First-principles data

When monoclinic CsKAuSb in P21/m is calculated with PBEsol, the computed band gap is 0.82 eV.
When tetragonal InGa2P3 in I-4m2 is calculated with HSE06, the computed band gap is 2.05 eV.
We ran r2SCAN on rhombohedral YNiCuZn in R3m and found that its DOS near EF (about ±0.2 eV) is 0.543 states/eV per atom and its Fermi-surface average of vF is 5.488 10⁵ m/s.
When monoclinic CsAlTe2 in C2 is calculated with PET-OMAD-S (machine-learned potential) (remark: doubtful), the V/N is 43.9 Å3/atom.